Simulation summary

1. Rb2AuAgSe2 [C2/m]: BEEF-vdW mh* (harmonic average over directions) 1.289 m_e, arithmetic mean of the Voigt and Reuss shear moduli 5.50 GPa, isotropic Young's modulus in the Voigt–Reuss–Hill (VRH) scheme 14.53 GPa, Poisson's ratio νH in the Hill approximation 0.322, longitudinal wave speed cL in a polycrystal 2.153 km s⁻¹
2. BaHfSe3 [R-3c]: DFT-r2SCAN mh* (harmonic average over directions) 0.257 m_e
3. LiAu2BiCl6 [R-3]: r²SCAN+D4 mh* (harmonic average over directions) 1.751 m_e
4. GaAl3B2P6 [P3m1]: DFT-r2SCAN mh* (harmonic average over directions) 0.371 m_e
5. K3NbO4 [I4/mmm]: optB88-vdW (remark: doubtful) mh* (harmonic average over directions) 0.635 m_e
6. Au2HgGeS2Se2 [C2]: DFT-r2SCAN (remark: doubtful) mh* (harmonic average over directions) 0.893 m_e
7. AgLi2LaP2 [P-3m1]: LDA (VWN) (remark: doubtful) mh* (harmonic average over directions) 0.425 m_e
8. CdZn4S3Te2 [R3m]: MVS mh* (harmonic average over directions) 0.391 m_e
9. HfPt2S2Se4 [Cm]: r²SCAN+D3(BJ) mh* (harmonic average over directions) 0.988 m_e
10. Li2BeSnSe4 [I-4]: DFT-PBEsol mh* (harmonic average over directions) 0.507 m_e, arithmetic mean of the Voigt and Reuss shear moduli 17.36 GPa, isotropic Young's modulus in the Voigt–Reuss–Hill (VRH) scheme 45.26 GPa, elastic tensor component C11 54.28 GPa, elastic tensor component C12 25.30 GPa
11. Li2BaSe2 [P-3m1]: WC mh* (harmonic average over directions) 0.489 m_e
12. CsH2I [Pmmn]: r²SCAN+D4 (remark: doubtful) mh* (harmonic average over directions) 1.781 m_e
13. Mg2Zn3Se4Te [R3m]: MVS mh* (harmonic average over directions) 0.519 m_e
14. Ag2HgGeS4 [I-42m]: TASK mh* (harmonic average over directions) 0.405 m_e
15. B2PN [R3m]: DFT (LDA) mh* (harmonic average over directions) 0.306 m_e
16. NbIrPb [F-43m]: mBJ (remark: doubtful) mh* (harmonic average over directions) 0.399 m_e
17. Al5P2Sb2As [P1]: DFT-r2SCAN mh* (harmonic average over directions) 0.348 m_e, highest zone-center phonon frequency of the computed cell 411.4 cm^-1, Al5P2As3–Al5P2Sb3 mixing energy (C2 endmembers as reference) 9.715 meV atom⁻¹
18. Li2ZnGeTe4 [I-4]: SCAN+rVV10 mh* (harmonic average over directions) 0.331 m_e
19. CsTlI2 [R3m]: r²SCAN+SOC (remark: doubtful) mh* (harmonic average over directions) 1.627 m_e
20. TeAsBr [P63mc]: rVV10 mh* (harmonic average over directions) 0.503 m_e, arithmetic mean of the Voigt and Reuss shear moduli 16.98 GPa, isotropic Young's modulus in the Voigt–Reuss–Hill (VRH) scheme 43.11 GPa, elastic tensor component C11 64.66 GPa, elastic tensor component C12 23.08 GPa
21. HfPbGe2O8 [Pmmm]: r²SCAN+rVV10 mh* (harmonic average over directions) 1.598 m_e
22. YZr2NbO8 [I-4]: DFT-r2SCAN (remark: doubtful) mh* (harmonic average over directions) 1.911 m_e
23. Sr2CdO2Br2 [C2/m]: WC (remark: doubtful) mh* (harmonic average over directions) 1.957 m_e
24. Ga7P3As2Sb2 [R3m]: AK13 (remark: doubtful: the gap is so narrow that the bands may be inverted) mh* (harmonic average over directions) 0.216 m_e